Calculated properties

| formula | system | method | remark | mean I-In ICOHP (added I bonded to 2 In) [eV] | mean I-In bond order ICOBI (added I bonded to 2 In) |
|---|---|---|---|---|---|
| initially bare InP(110), after adsorbing 5.4 I per nm² | 1.47 nm² cell | r2SCAN+rVV10 | a rebuilt layer, which a real surface needn't reach; from a provisional projection | -3.43 | 0.63 |